According to revPBE+D3(BJ), a neutral H interstitial in MgO (space group Fm-3m) (32-atom cell, Mg-rich) (remark: doubtful: it includes the strain energy of another functional's geometry) has a ΔE_f of 3.71 eV. At the r²SCAN+D3(BJ) level, a two-dimensional crystal of tetragonal LaOBiS2 (2 layers) (remark: doubtful: it includes the strain energy of another functional's geometry) shows an energy of cleavage of 0.61 J m-2. According to PBEsol, the (100) surface of LiFeP (space group P4/nmm) (5.5 Å film) (remark: doubtful) has a mean density of states in a window of roughly ±0.2 eV centred on E_F of 0.929 states/eV per atom. According to LDA, YSc4AlN6 (space group Cm) (remark: doubtful: it includes the strain energy of another functional's geometry) has an E_form of -2.29 eV atom⁻¹.